First-principles data

Compound & Space group & Case & Theory & d$_{min}$(Ti–Te), q = 0 [Å] & off-center displacement of Ti (charge state 0) [Å] \\
\hline
rhombohedral Sb2Te3 & R-3m & Ti on Sb's site & DD-RSH-CAM & 2.86 & 0.24 \\